DFT results

* tetragonal ordered Hg0.5Zn0.5Se (space group I-42d, no. 122), point defect In_Hg, site fraction 1/10: HSE06 hybrid DFT substitutional energy 0.1 eV
* NbMnCoGa, (110) surface slab, approximately 10 Å thick, with Fe on the outermost Co sites: r2SCAN meta-GGA magnetization M 0.9 μB/atom
* trigonal Ru2Co5Cu5 (space group P3m1, no. 156): r2SCAN meta-GGA heat of formation 0.1 eV per atom
* ZrTiSe6 (space group P-1): HSE06+D3 mixing energy relative to ZrSe3 and TiSe3 in the P21/m structure 9.842 meV per atom
* tetragonal TiNi4(110) surface (space group I4/m, no. 87), slab thickness = 7.9 Å: HSE12s electronic DOS in a window of about ±0.2 eV centered on the Fermi energy 0.457 states/eV per atom
* TiRu4Ge3 (space group I4/mmm), Sc substituting for Ti, 1 in 4: MACE-MPA-0 (machine-learned potential) substitutional energy 0.1 eV
* monoclinic V5Se2S2(001) surface (space group C2/m, no. 12), slab thickness = 12.9 Å: DFT (PBEsol) work function 3.7 eV
* orthorhombic ScNiGa2(001) surface (space group Cmcm, no. 63), slab thickness = 9.6 Å: r2SCAN meta-GGA work function 4.3 eV
* Nb2IrCo3 (space group P63/mmc), neutral Nb vacancy, 36-atom cell, from the pure elements: r2SCAN meta-GGA (remark: doubtful: the cells may be in different spin or electronic states, so their differences needn't come from the stated change) defect formation enthalpy ΔH_f 1.2 eV
* tetragonal ZrTiSn (space group P4/nmm, no. 129): r2SCAN meta-GGA calculated VBM–CBM gap 0.0 eV
* ZrOTe (space group P4/nmm), sheet, 1 layer: r²SCAN+rVV10 cleaving energy 0.4 J/m2
* tetragonal MoRh2Co (space group I4/mmm, no. 139), neutral point defect V_Rh, 32 atoms per supercell, pure elements as reference: PET-OMat-S (machine-learned potential) defect formation enthalpy ΔH_f 2.7 eV